First-principles data

S₅Sb₄Sc₄SeTe₆, free-standing 2D crystal; PBE (remark: doubtful: it includes the strain energy of another functional's geometry); energy of mixing from Sc2Sb2Se3Te3 and Sc2Sb2S3Te3 as such sheets -3.769 meV/atom